Computed values

Calculations on the reaction TiHNF* → TiHF* + N* on N/Ti-terminated TiN(100) with optB88-vdW//rev-vdW-DF2 (remark: this method puts whole depositions too far uphill) yield an energy of reaction with all species adsorbed separately of 2.87 eV.
Calculations on the reaction [C6H6N]* + Ru(tmm)(CO)3 → [C6H6N]Ru(tmm)(CO)2* + CO (Ru(tmm)(CO)3 = tricarbonyl(trimethylenemethane)ruthenium) at a full inhibitor layer of aniline (bound by aniline + OH* → C6H6N* + H2O; 3.8 per nm²), less one molecule per cell, on Ru(0001) surface covered by disordered RuO2 with 3.8 OH/nm² (Ru native-oxide model) (cell footprint 1.57 nm²) with optB88-vdW//r²SCAN+rVV10 (remark: not checked against measurements; a spectator ligand has slipped on or left its metal; its electronic state is in doubt; one patch of a glass that a learned potential made) yield an overall energy change of reaction from isolated reactants to isolated products of 1.33 eV.
With RPBE//rev-vdW-DF2, we obtain for SiFN(CH3)2* → N(CH3)2* + SiF* on Si-terminated Mo3Si(110) (remark: not checked against measurements) an energy of reaction with all species adsorbed separately of 0.34 eV.
Calculations on the reaction NH3* + Cl* → NH2* + HCl* on Si-terminated hexagonal MoSi2(10-11) with optB88-vdW//rev-vdW-DF2 (remark: not checked against measurements) yield an energy of reaction with all species adsorbed separately of 0.73 eV.
Calculations on the dissociation of adsorbed C6H6 into adsorbed cyclo[CCHCHCHCHCH] and adsorbed H on Co(0001) with r²SCAN+rVV10//rev-vdW-DF2 (remark: not checked against measurements) yield an energy of reaction with all species adsorbed separately of 0.44 eV.
With rev-vdW-DF2, we obtain for the reaction CH3OH* → CH3* + OH* on Ir(111) precovered with 13.6 F per nm² (1.03 nm² cell) (remark: not checked against measurements) an energy of reaction with all species adsorbed separately of 0.55 eV.
With optB88-vdW//rev-vdW-DF2, we obtain for the reaction AlH(CH3)2* → AlH(CH3)* + CH3* on Al-terminated θ-CuAl2(001) precovered with 6.8 CH3 per nm² (1.46 nm² cell) (remark: this method puts whole depositions too far uphill; the surface itself rearranges; the layer rearranges into a higher form than its reference, and a lower one may exist) an energy of reaction with all species adsorbed separately of 0.22 eV.
Calculations on the decomposition of chemisorbed or physisorbed SiHN(CH3)2 to surface-bound SiN(CH3)2 and H on Ni/Si-terminated NiSi(111) with RPBE//rev-vdW-DF2 (remark: not checked against measurements) yield an energy of reaction with all species adsorbed separately of -0.44 eV.